First-principles data

MgHg2Te3 (space group Cc) by a fit to the RPA's screening (on r²SCAN's bands) -> inverse screening radius 1.11 Å⁻¹
KAlSiO4 (space group P31c) by a fit to the RPA's screening (on r²SCAN's bands) -> inverse screening radius 1.38 Å⁻¹
TiCuSi (space group Pnma), (210) slab by RPBE (remark: on (210), N next to Ti, H to Cu, Si and Ti) -> RPBE energy of NH3 fragments coadsorbed on neighboring sites -0.31 eV
ordered Mg0.4Cd0.6Se (space group Cmc21), (170) slab by r²SCAN+rVV10 -> E_surf 0.5 J m-2